Simulation summary

| Crystal | System | Functional | Remark | Result |
|---|---|---|---|---|
| amorphous SiO₂ film surface with an areal OH density of 4.1/nm² | MoO2Cl2 adsorbed on a full inhibitor layer of phenylphosphonic acid (bound by PhPO3H2 + OH* → PC6H6O3* + H2O; 3.4 per nm²), less one molecule per cell,, A = 1.45 nm², P = 10 Pa | transition-state theory on optB88-vdW//r2SCAN+rVV10 | not checked against measurements; one patch of a glass that a learned potential made; the slab has a lower form; with estimated vibrations | log10 of the fractional coverage of physisorbed or chemisorbed intact molecules in equilibrium with the gas at 400 °C, not counting reactions -3.5 |
| pristine TiN(100) | Mo(CO)6 adsorbed on a full inhibitor layer of trimethoxy(phenyl)silane (bound by SiPh(OMe)3 → SiC8H11O2* + CH3O*; 1.1 per nm²), A = 1.78 nm², P = 10 Pa | transition-state theory on optB88-vdW//r2SCAN+rVV10 | not checked against measurements; with estimated vibrations | log10 of the fractional coverage of physisorbed or chemisorbed intact molecules in equilibrium with the gas at 250 °C, not counting reactions -3.6 |
| non-crystalline HfO₂ with an areal fluorine density of 6.7 atoms nm⁻² | MoO2Cl2 adsorbed on a full inhibitor layer of butanethiol (bound by BuSH + F* → C4H9S* + HF; 4.2 per nm²), less one molecule per cell,, A = 1.19 nm², P = 10 Pa | transition-state theory on r2SCAN+rVV10 | not checked against measurements; one patch of a glass that a learned potential made; the slab has a lower form; with estimated vibrations | log10 of the fractional coverage of physisorbed or chemisorbed intact molecules in equilibrium with the gas at 400 °C, not counting reactions -6.0 |
| clean (0001) surface of ruthenium | bis(cyclopentadienyl)cobalt adsorbed on a full inhibitor layer of bis(dimethylamino)dimethylsilane (bound by SiMe2(NMe2)2 → SiC6H17N2* + ½ H2; 1.9 per nm²), A = 1.57 nm², P = 10 Pa | transition-state theory on r2SCAN+rVV10 | not checked against measurements; with estimated vibrations | log10 of the fractional coverage of physisorbed or chemisorbed intact molecules in equilibrium with the gas at 250 °C, not counting reactions -6.2 |